Calculated properties

[rev-vdW-DF2] MoF₃ adsorbate on Mo(111): shortest Mo(adsorbate)–Mo(surface) bond length = 2.47 Å, shortest F-Mo distance (adsorbate F, surface Mo) = 2.05 Å, d_max(Mo-F) within the adsorbate = 2.18 Å